Simulation summary

orthorhombic ordered Ge0.75Si0.25O2 (Immm), -3.6% [100] uniaxial strain, lateral dimensions fixed by PET-OMat-S+D3(BJ) (machine-learned potential) → E(ε) − E(0) 22.25 meV atom⁻¹, stress along the uniaxial loading direction (positive for tension) -22.52 GPa
monoclinic P4S5 (P21/m), sheared by +5.4% between the [100] and [010] axes by r2SCAN+D3(BJ) (remark: doubtful) → direction-averaged hole mass m_h (harmonic mean) 1.417 m_e
K2ClBr (P4/mmm) by DFT-PBE → lattice parameter a 4.632 Å, lattice constant c 6.550 Å, crystal density 2.287 g/cc, average distance from each atom to its closest neighbor 3.275 Å, d_min(Br–first shell) 3.275 Å, largest Br–ligand distance in the first coordination shell 3.275 Å
monoclinic Cs2VW3O12 (Cm) by PBE+U → enthalpy of formation -2.36 eV per atom
trigonal MgGeN2 (P3m1) by DFT-PBE → enthalpy of formation -0.34 eV per atom
wurtzite MnN, under biaxial strain of -1% in the (0001) plane by DFT (r2SCAN) → electronic DOS in a window of about ±0.2 eV centered on the Fermi energy 0.482 states/eV per atom, mean magnitude of the group velocity on the Fermi surface 4.006 10⁵ m/s, spin polarization near E_F 9.42 %, maximum site-projected spin moment 2.192 μB [measured: unstrained MnN (θ, tetragonally distorted rocksalt, I4/mmm): ordered moment = 3.3 μB (for Mn, 298 K, neutron powder diffraction)]
monoclinic Li2TeO3 (C2/c), under biaxial strain of -1.2% in the (001) plane by PBE+D3(BJ) (remark: doubtful) → direction-averaged hole mass m_h (harmonic mean) 2.774 m_e
Y2Al3BN6 (Cm) by DFT-PBEsol → average volume per atom 11.6 Å^3/atom
rhombohedral ordered Cs0.5Rb0.5Cl (R-3m) by HSE06@PBE → theoretical minimum vertical band gap 6.089 eV
orthorhombic ZrNb2N3 (Immm), under biaxial strain of +1.2% in the (100) plane by LDA (VWN) → electronic DOS in a window of about ±0.2 eV centered on the Fermi energy 0.389 states/eV per atom
zinc-blende GaP (F-43m) by HSEsol → theoretical minimum vertical band gap 2.791 eV [measured: smallest direct gap = 2.8 eV]
Hf3Ta2NbC6 (C2/m), -2% biaxial strain in the (001) plane by PET-MAD-S 1.6 (machine-learned potential) → average volume per atom 11.4 Å^3/atom